| Compound | Space group | Case | Functional | Result |
|---|---|---|---|---|
| Nb8C3N5 | Amm2 | Cl substituting for C (site 2 of 3), 1 in 6 | GGA-PBEsol | density of states within about 0.4 eV of the Fermi energy 0.338 states/eV per atom |
| Au2In3 | - | film with its surfaces parallel to the (0001) planes, about 13 Å thick, with Sn for the outermost In | LDA | vacuum work function 4.14 eV |